We ran r2SCAN on a tetragonal Tb2CdGe2(211) slab [P4/mbm, #127] and found that its electron work function is 3.69 eV.
We ran PBEsol+DMFT at 600 K with a fixed double counting, paramagnetic on Zr7Mn2Ru2AlO2 [Imm2] (double counting: fixed, bands: pbesol, kelvin: 600) and found that its gap in the paramagnetic DMFT spectral function is 0.0 eV, its mass enhancement m*/m from DFT+DMFT is 1.95, its γ_DMFT per f.u. is 43.1 mJ/(mol K²), its long-time local moment from DMFT is 1.73 μ_B and its instantaneous on-site magnetic moment m_inst (DMFT) is 2.69 μ_B.
We ran r2SCAN on orthorhombic TiGe5 [Pmma, #51] and found that its computed energy gap is 0.00 eV.
When Y2ZrN2S2 [I4/mcm] is calculated with r²SCAN+rVV10, the volumetric mass density is 3.96 g/cc, the energy relative to competing phases is 219 meV atom⁻¹ and the atomisation energy per atom is 6.32 eV/atom.
We ran r2SCAN on an orthorhombic K3LiGe4(001) slab [Pnma, #62] and found that its γ_surf is 0.26 J/m².
When Co4Rh5Pt [Amm2] (double counting: fixed, bands: r2scan, kelvin: 600) is calculated with r²SCAN+DMFT at 600 K with a fixed double counting, the spectral weight on magnetic ions normalised to the total at the poorer edge of the DMFT energy gap, assigned 0 if there is no gap or a broad band sets it is 0.00 %.
We ran r2SCAN on the (211) surface of B2 FeCo [Pm-3m] and found that its γ_surf is 2.92 J/m².
We ran r2SCAN on orthorhombic ScRhSn2 [Cmce, #64] (without spin polarization) and found that its computed energy gap is 0.00 eV.